First-principles data

When cubic PdCa15S16 (Im-3m, no. 229) is calculated with r²SCAN, the largest atomic moment is 1.09 μB, the magnetisation is 0.00 T and the lead of parallel spins over the best other order is -6 meV per magnetic atom.